Simulation summary

tetragonal Ag2CdSe4Si in I-42m, no. 121 was studied in PET-OMAD-S (machine-learned potential), where its K_0 equals 56 GPa.
TeP2O6F2 in P-3 (+0.5% biaxial strain in the (0001) plane) was studied in HSE06+D3 (remark: without LO-TO splitting), where its top zone-centre optical mode equals 1089 1/cm.
Ir2NiAu2 in R-3m was studied in optPBE-vdW, where its total magnetic moment per atom equals 0.0 μB per atom.
orthorhombic Al2TaW in Cmmm, no. 65 was studied in WC, where its density of states N(E) averaged over approximately E_F ± 0.2 eV equals 0.600 states/eV per atom and its mean carrier speed at the Fermi energy equals 5.466 10⁵ m/s.